neutral Xe atom interacting with a neutral Lu atom in vacuum, lowest-lying state found, measured from the free-atom dissociation limit
functional: scalar-relativistic MP2
remark: not checked against measurements
interaction energy (1.3 Å apart): 94.00 eV
interaction energy (1.4 Å apart): 65.70 eV
interaction energy (1.5 Å apart): 46.33 eV
interaction energy (1.6 Å apart): 32.60 eV
interaction energy (1.8 Å apart): 16.62 eV
interaction energy (2 Å apart): 8.595 eV

gas-phase dissociative ionization e⁻ + ScEtCl2 → ScEtCl⁺ (rearranged) + Cl + 2 e⁻
functional: PBE0-D3(BJ)//ωB97X-D3(BJ)
remark: not checked against measurements
thermochemical threshold energy at 0 K: 11.45 eV

amorphous SiO2 of ordinary density, built by bond switching, one N2 molecule, at one cell's lowest site, centred 3.24 Å from the nearest atom of the undisturbed glass, closest contact N to O 3.15 Å
functional: r2SCAN on r2SCAN+rVV10 geometries
remark: not checked against measurements; the glass is a bond-switching model
solution energy (from the free gas, negative if bound): -0.08 eV

one Zr atom on free-standing monolayer 1H-MoS2 with O in place of one S of the upper face
functional: HSE06+rVV10 on r2SCAN+rVV10 geometries
remark: not checked against measurements; from below, a trap on the path costs more to leave; assumes that the spin changes freely
barrier to pass through the sheet from where it lands (from above): 2.67 eV
barrier to pass through the sheet from where it lands (from below): 1.17 eV

the aqueous cleavage of the Si-O bond of Si(OH)3-OTi(OH)3 (a cluster model of a silicate of Ti) by HF with H3O⁺, 3 further explicit waters, etchant at 1 mol/L, its parts already together, associative path
functional: r2SCAN-D4/SMD//B3LYP-D4
remark: this method missed its lab check; the change with temperature is unreliable; the metal has fewer neighbors than in many solids, so may react far more easily than its film; the metal may hold too few waters; forms with a further bridge, which can be much lower, were left out
log10 of the Eyring rate per bond in s⁻¹ (80 °C, 1 mol/L of preassociated etchant): 5.6

TiN [No. 225], Ar interstitial, another low site, Ar takes a site of N and pushes that atom out, Ar next to 4 N and 6 Ti, host N displaced off the lattice sites, 0.55 Å from the nearest ideal N site
functional: DFT-r2SCAN
shortest Ar-N distance: 2.21 Å
shortest Ar-Ti distance: 2.23 Å

thermal ALD of Mo3Si on Si-terminated Mo3Si(110) from MoCl4, then SiH4, then H2, doses: 10 Pa for 2 s then 100 Pa for 10 s then 100 Pa for 10 s, with 5 s purges
functional: a mean-field microkinetic model on optB88-vdW//rev-vdW-DF2 (worse than guessing on published processes)
remark: this model missed its lab check; some by-products' volatility is assumed; self-limited growth, off the film's composition; the amount may depend on the film's assumed reach
net Mo growth per cycle (200 °C): 16 atoms/nm²
net Si growth per cycle (200 °C): 33 atoms/nm²
net Mo growth per cycle (300 °C): 22 atoms/nm²
net Si growth per cycle (300 °C): 44 atoms/nm²
net Mo growth per cycle (400 °C): 22 atoms/nm²
net Si growth per cycle (400 °C): 43 atoms/nm²

amorphous Al2O3 with 7.2 OH per nm², surface Al atom (bonded to 6 O; 3.5 Å below the adsorbate-free surface's top heavy atom) beside intact adsorbed CH2, coverage 0.90 per nm²
functional: HSE06 ΔSCF on r2SCAN+rVV10 geometries
remark: one small patch, and a learned potential made the glass; the surface is metastable, as it has a lower form; its calibration, in a metal, may not carry over; at best metastable, as a reacted form is lower; a bond of the surface opens
core-level Al 2p3/2 binding energy (from the vacuum level of the adsorbate-free surface, calibrated to one measured line): 79.14 eV

GaN(0001), with three F for every four top Ga atoms, reaction Ga* + F* + SiCl4(g) → GaCl* + SiFCl3(g) at a top Ga atom (originally bonded to 3 N and 3 F), 1.40 nm² surface cell
functional: r2SCAN+rVV10
remark: not checked against measurements; the polar slab has an unscreened field
reaction energy of the ligand's uptake: -0.99 eV

cubic SiP2
functional: rev-vdW-DF2
remark: not checked against measurements
harmonic free energy of formation at 200 °C (from solid Si and black phosphorus): -0.137 eV/atom
harmonic free energy of formation at 300 °C (from solid Si and black phosphorus): -0.135 eV/atom
harmonic free energy of formation at 400 °C (from solid Si and black phosphorus): -0.132 eV/atom

N2 interstitial in amorphous In-Ga oxide with a cation ratio of In:Ga = 2:1, charge 0, as an N2 molecule, with N bonded to Ga at 2.32 Å, and N bonded to In at 2.41 Å
functional: DFT-r2SCAN
remark: a learned potential made the glass
N-N bond length: 1.098 Å
highest harmonic wavenumber of the defect's atoms, with the host held: 2327 cm-1
mean Bader charge of that N: -0.07 e

TiN(001)/m-HfO2(010)/TiN(001) stack with 3.7 extra O atoms per nm², O atom (bonded to 3 Hf at 2.08 to 2.27 Å; 2.3 Å from the defect's centre; 4.7 Å into the monoclinic HfO2(010) from the electrode's outer plane) at an O vacancy (4.3 Å into the monoclinic HfO2(010) from the electrode's outer plane) in a stack
functional: r2SCAN ΔSCF
remark: atoms' shifts narrowly missed their lab check; one small model of the interface; includes a wider rearrangement of the stack
core-level O 1s binding-energy shift (relative to the same atom without the defect): -0.03 eV

Ge-substituted Hf0.25Zr0.75O2 with the tetragonal P42/nmc structure and an Ge cation fraction of 6.25%, zero pressure, one Zr23Hf7Ge2O64 SQS
functional: r2SCAN+rVV10
density: 7.030 g/cm³

interstitial H in amorphous InGaZnO4 of low density (4.75 g/cm³), 168-atom sample no. 1
functional: DFT-r2SCAN
remark: a learned potential made the glass; not checked against measurements; the RPA puts such levels lower in energy
transition level below conduction band (+1/-1, between each charge's most stable site, counting only the hydride at -1): -0.57 eV
transition level below conduction band (+1/-1, between each charge's most stable site): -0.35 eV

amorphous Si3N4 with 4.3 NH2 and 4.3 NH per nm², reaction [C5HF6O2]* + RuO4 → [C5HF6O2]O2RuO2* at a full inhibitor layer of hexafluoroacetylacetone (enol) (bound by Hhfac + NH2* → C5HO2F6* + NH3; 1.7 per nm²), 1.16 nm² cell
functional: r2SCAN+rVV10
remark: not checked against measurements; its edge-sharing tetrahedra may be unusually reactive; one patch of a glass that a learned potential made; the slab has a lower form
transition-state energy (relative to the separated reactants): 0.02 eV
activation barrier (from the adsorbed state): 0.51 eV

polar orthorhombic Hf0.5Zr0.5O2 with Ce substituting for 6.25% of the cations, in-plane lattice fixed to the polar phase's (001) plane at -2% biaxial strain, most stable orientation of this phase, one Hf15Zr15Ce2O64 special quasirandom structure
functional: DFT-r2SCAN
remark: not checked against measurements
shortest edge of the pseudocubic cell: 4.977 Å
middle edge of the pseudocubic cell: 5.180 Å
longest edge of the pseudocubic cell: 5.306 Å